Computed values

With PBEsol, we obtain for ScAuZnAl in F-43m (remark: without LO-TO splitting) a maximum zone-center phonon frequency (no LO-TO splitting) of 240 cm^-1.